DFT-r2SCAN predicts that cubic Sc$_6$Sn$_2$N in Fm$\bar{3}$m has an electronic density of states near the Fermi level (within about 0.4 eV) of 1.030 states/eV per atom.
DFT-r2SCAN predicts that neutral Ga$_\text{As}$ (site 3 of 3) in monoclinic GaAl$_5$P$_3$As$_3$ in Pm (simulation box of 24 atoms) has an average outward displacement of the defect's nearest neighbors of 0.057 Å and a maximum host-atom displacement Δr$_{max}$ of 0.116 Å.
DFT-PBEsol predicts that monoclinic La$_8$AgSn$_2$ in C2/m has a lowest ω$_{opt}$(Γ) (< 0 if imaginary) of 27.16 cm-1.
r2SCAN+rVV10 gives TiTa in P4/nmm an electronic density of states near the Fermi level (within about 0.2 eV) of 1.731 states/eV per atom and an average electron speed at the Fermi level of 3.411 10⁵ m/s.